Simulation summary

1. ZrSnTe4 (space group P2/m), sheet, 1 layer: HISS calculated Eg 0.00 eV
2. francium cadmium iodide (FrCdI3) (space group No. 12), (1 1 0) face, slab thickness = 17.4 Å: HSE06 calculated Eg 3.92 eV
3. dysprosium nickel silicide (DyNi2Si2) (space group No. 139): HISS calculated Eg 0.00 eV
4. cesium zinc arsenide (CsZnAs) (space group No. 187), (11-20) face, slab thickness = 4.2 Å: r²SCAN+SOC calculated Eg 1.65 eV
5. Au-Al compound Au3Al2 (space group No. 166), (10-11) face, slab thickness = 10.5 Å: HSE06 calculated Eg 0.00 eV
6. Al6P5Sb (space group C2): HSE06 calculated Eg 1.76 eV
7. potassium ruthenium oxide (KRuO3) (space group No. 14): N12-SX calculated Eg 2.18 eV
8. Ta-Nb compound Ta10Nb, (001)-oriented film, ~7 Å thick ({510} of the parent cubic lattice), outermost Ta replaced by W: vdW-DF3-opt1 calculated Eg 0.00 eV